Compound; Space group; Case; Functional; Remark; Result
KFeCl4(001) surface; P21/c; film thickness 4.9 Å; DFT-HSE06; -; IP 8.48 eV
CdSn3Se4; R-3m; -; PET-OMat-S (machine-learned potential); -; "elastic constant C44 20.64 GPa; Hill-averaged Poisson ratio 0.347; longitudinal sound velocity vl (polycrystalline) 3.450 km s⁻¹; polycrystalline shear wave velocity 1.671 km s⁻¹; Debye temperature (elastic) 186.8 K"
BaAuGe2(100) surface; Cmcm; film thickness 11.8 Å; DFT-r2SCAN; -; WF 3.31 eV
NaLiMnS2; P1; neutral Li vacancy, 30-atom cell; WC; doubtful; "M_tot per cell 0.398 Bohr magnetons; largest atomic spin magnetic moment 4.133 Bohr magnetons"
V2Te; P4/nmm; Se replacing Te (Se_Te), 1 out of 8; rVV10; -; DOS near EF (about ±0.4 eV) 0.873 states/eV per atom
Pb6Se5S; P-62m; -; DFT-PBEsol; -; "G_Hill 23.68 GPa; VRH Young's modulus 61.77 GPa; ω_max(Γ) of the simulation cell 167.0 1/cm; excess enthalpy over a mechanical mixture of P63/mmc PbS and P63/mmc PbSe 2.795 meV atom⁻¹; Hill-averaged Poisson ratio 0.304; longitudinal sound velocity vl (polycrystalline) 3.210 km s⁻¹"
ScIn3S6(010) surface; P21/m; film thickness 5.7 Å; DFT-PBEsol; -; IP 6.25 eV
MgHg4STe4; I-4m2; -; PET-OMAD-S (machine-learned potential); -; "G_Hill 10.92 GPa; VRH Young's modulus 30.15 GPa; elastic constant C11 63.78 GPa; elastic constant C12 26.46 GPa; elastic constant C13 37.08 GPa; elastic constant C33 48.84 GPa"
Zr2Ru12Si7; P-6; neutral Si vacancy (V_Si) (3-fold site), simulation box of 42 atoms; DFT-r2SCAN; -; DOS near EF (about ±0.4 eV) 0.747 states/eV per atom
AgCu2GaTe4; Amm2; -; DFT-r2SCAN; -; average volume per atom 27.5 Å³/atom
Rb2Mg2BiAs; Imma; -; SCAN+rVV10; doubtful; hole effective mass (harmonic mean over directions) 0.558 m₀
Magnéli phase Ti8O15; -; F replacing O (F_O) (site 14 of 15), 1 out of 30; DFT-r2SCAN; -; "a-axis lattice constant 5.545 Å; cell parameter along the b axis 7.125 Å; cell parameter along the c axis 13.41 Å; avg. dopant–NN distance (3 neighbors) 2.141 Å; relative variation of the volume per atom 0.625 %"